formula & case & functional & remark & O 1s binding energy shift in the initial-state approximation, relative to the O mean in the pristine film [eV] & initial-state ΔBE(O 1s) vs. the same atom without the defect [eV] \\
\hline
a-InGaZnO$_{4}$ & O atom (bonded to 2 In, 1 Ga and 1 Zn; 3.43 Å from the defect) at interstitial H (charge -1; as a hydroxyl; nearest metals Zn at 2.4 Å, Ga at 2.7 Å, In at 2.8 Å, In at 2.9 Å and Zn at 3.3 Å) & DFT (r2SCAN) & not checked against measurements; a learned potential made the glass; metals trap two of the electrons, and in HSE06 such forms are almost never as stable as charge +1; includes a lasting rearrangement of the glass; without the cell's charged background, about 0.2 eV higher per unit of positive charge; with the core hole its sign may differ & 0.34 & 0.63 \\